First-principles data

orthorhombic SrLiAs(013) surface (Pnma, #62) by r²SCAN => surface energy 0.76 J/m2